Sr2Sb (I4/mmm), (110) surface by r2SCAN+rVV10 → surface energy per unit area 0.5 J/m²
trigonal VTe₂ (P-3m1, trigonal), (0001)-oriented surface by r2SCAN+D4 → surface energy per unit area 0.2 J/m²